Within LAK on r2SCAN geometries, an O atom (bonded to 3 In and 1 Ga; 3.50 Å from the defect) at an O vacancy with one H 4.1 Å away (charge -1; as H on metal; the missing O was bonded to 1 In and 2 Ga; the metals nearest to the vacant site are In at 1.6 Å, In at 1.6 Å, In at 2.9 Å, In at 3.2 Å and Ga at 3.5 Å) in a-InGaO (In:Ga = 2:1) (remark: such values missed their lab check; a learned potential made the glass; metals trap two of the electrons, and in HSE06 such forms are almost never as stable as charge +1) is found to have a quadrupole coupling C_Q of ¹⁷O of -4.26 MHz.
Within DFT-PBEsol, perovskite-phase SrTiO3 with Nd occupying 4 of the Sr sites and Al occupying 4 of the Ti sites in 8 formula units (unstressed Cc phase, one quasi-random configuration, a ≤ b ≤ c in the pseudocubic frame) (remark: the same calculation in PBEsol on the r2SCAN+rVV10 structure missed its lab check) is found to have an optical permittivity along a of 5.16, an optical permittivity along b of 5.30 and an optical permittivity along c of 5.30.
a free-standing (-111) film of 6 cation layers cut from monoclinic (P21/c) HfO2 (with 2 H2O taken up on each face, doped with 2 La for Hf and 1 O vacancy per 44 Å² cell, dopants in the second cation layer) was studied in r2SCAN on r2SCAN+rVV10 geometries (remark: the same calculation in r2SCAN+rVV10 missed its lab check), where its segregation energy from the film's middle (negative if favorable) equals -0.170 eV per La.
A surface Pd atom (bonded to 9 Pd, and to Si of the adsorbate; level with the adsorbate-free surface's top heavy atom; one of 2 alike) beside reacted SiH2I2 (split into SiH (on Pd), H (on Pd) and 2 × I (on Pd)) on bare Pd(111) surface (surface coverage 0.95 nm⁻²) was studied in r2SCAN on r2SCAN+rVV10 geometries (remark: other products may be lower), where its Bader charge of Pd (ground state) equals -0.35 e and its Bader charge of Pd (with the core hole, counting its charge) equals -0.08 e.
A Zn atom (bonded to 4 O and 1 H; to 4 O without the defect; 1.87 Å from the defect) at an O vacancy holding one H (charge +1; as H on metal; the missing O was bonded to 3 In and 2 Zn; nearest metals Zn at 1.9 Å, In at 2.1 Å, In at 2.5 Å, In at 2.7 Å and Zn at 2.7 Å) in amorphous In-Zn oxide (In:Zn = 1:2) was studied in DFT-r2SCAN (remark: such values missed their lab check; a learned potential made the glass), where its quadrupole coupling C_Q of ⁶⁷Zn equals -28.5 MHz and its field-gradient asymmetry η equals 0.28.
Within DFT-r2SCAN, hexagonal AlN(10-11) (P6_3mc) (wurtzite, 18.9 Å slab relaxed in the 1×1 cell, cleaved between planes 0.39 Å apart, Al-terminated on both faces, N atom 0.73 Å below the outermost atom on one face) (remark: may depend on the slab's thickness) is found to have an outward displacement from the bulk site of 0.01 Å, a lateral displacement from the bulk site of 0.18 Å, a Bader charge of -2.43 e, a shortest N-Al distance of 1.863 Å and an atomic magnetic moment of 0.08 μB.
Within r2SCAN with a full core hole, an O atom (neighbours Zn at 2.08 Å (which has 5 O), In at 2.10 Å (6 O), In at 2.14 Å (6 O), In at 2.30 Å (6 O)) in amorphous phase of In-Ga-Zn-O with 4:1:1 cation stoichiometry (pristine, quenched model 5, 1 eV broadening, energies calibrated against the measured ZnO peak) (remark: such values missed their lab check; a learned potential made the glass) is found to have an onset of the O K-edge absorption (where the cross-section reaches 0.25 Mb) of 531.72 eV, a centroid of the O K-edge absorption (over 528 to 548 eV) of 538.24 eV, a peak energy of the O K-edge absorption (1st of 2 peaks) of 533.6 eV and a peak energy of the O K-edge absorption (2nd of 2 peaks) of 538.8 eV.
a 4-atom Bi cluster on bare RuO2(110) (unreacted with the surface) was studied in RPBE (remark: the same calculation in r2SCAN+rVV10 missed its lab check; the slab's magnetism may be an artefact), where its energy of the heaped or upright form less the flat-lying form equals 0.20 eV.